Simulation summary

## Mg in R$\bar{3}$m, (0001) surface plane, 13.1 Å film
EAM (force field) results
surface energy σ: 0.35 J m⁻²
experimental value: Mg (P63/mmc): mean surface energy = 0.79 J/m²